An O atom (bonded to 3 In and 2 Ga; 3.87 Å from the defect) at interstitial H (charge +1; as a hydroxyl; nearest metals In at 2.5 Å, Ga at 2.6 Å, Ga at 2.7 Å, Zn at 2.7 Å and In at 3.0 Å) in amorphous InGaZnO4 was studied in r2SCAN (remark: not checked against measurements; a learned potential made the glass; without the cell's charged background, about 0.2 eV higher per unit of positive charge; with the core hole its sign may differ), where its initial-state O 1s binding energy relative to the average for oxygen in the defect-free film equals 0.51 eV and its defect-induced initial-state shift in the O 1s binding energy of the same atom equals 0.06 eV.